DFT results

PbCd [P-6m2] | DFT (PBEsol) | lowest Γ-point phonon frequency excluding acoustic modes (imaginary reported as negative): 32.05 1/cm